Cs₂RuOs(CN)₆ (Fm3̄m, cubic)
functional: r2SCAN+rVV10
shear modulus: 33 GPa
tensile modulus: 89 GPa

MnTiN₂ (P2/c, monoclinic)
functional: r²SCAN
shear modulus: 98 GPa
tensile modulus: 252 GPa

Ba₂AlPaO₆ (Fm3̄m, cubic)
functional: r²SCAN
shear modulus: 78 GPa
tensile modulus: 200 GPa

HfMo (Pm3̄m, cubic)
functional: r²SCAN
shear modulus: 31 GPa
tensile modulus: 87 GPa

MgGe₂B₁₂ (Pnma, orthorhombic)
functional: r2SCAN+rVV10
shear modulus: 141 GPa
tensile modulus: 330 GPa

ordered Cd₀.₅Zn₀.₅As (Pca2₁, orthorhombic)
functional: r²SCAN
shear modulus: 23 GPa
tensile modulus: 61 GPa

Hf₂O (P3̄1m, trigonal)
functional: PBEsol
shear modulus: 111 GPa
tensile modulus: 277 GPa

RaIn₄Se₇ (P3₁, trigonal)
functional: r²SCAN
shear modulus: 9 GPa
tensile modulus: 25 GPa

Cu₅Te₄ (P4mm, tetragonal)
functional: r²SCAN
shear modulus: 19 GPa
tensile modulus: 51 GPa

Mg₃BeTe₄ (P4̄3m, cubic)
functional: r2SCAN+rVV10
shear modulus: 17 GPa
tensile modulus: 45 GPa

RbBaSr₃MgSbTe₄ (P4/nmm, tetragonal)
functional: r²SCAN
shear modulus: 17 GPa
tensile modulus: 42 GPa

Cs₄BaSr₃Sb₃AsO₁₂ (P3, trigonal)
functional: r²SCAN
shear modulus: 20 GPa
tensile modulus: 49 GPa

ScZr₂ (Cmcm, orthorhombic)
functional: r²SCAN
shear modulus: 35 GPa
tensile modulus: 91 GPa

MnCoSi₄ (I4₁/acd, tetragonal)
functional: r²SCAN
shear modulus: 139 GPa
tensile modulus: 335 GPa

PtSnO₄ (C2/m, monoclinic)
functional: r²SCAN
shear modulus: 44 GPa
tensile modulus: 116 GPa

Sc₃O₄ (I4̄3m, cubic)
functional: r²SCAN
shear modulus: 62 GPa
tensile modulus: 158 GPa